Computed values

r2SCAN+rVV10 run on Pm-3m FeNi3(111) on R-3c InF3(0001) finished: shortest film–substrate distance = 1.92 Å, interfacial dipole energy = 0.12 eV
r2SCAN run on GdB2 in contact with ZnO (000-1) finished: energy per unit interface area = -4.48 J/m²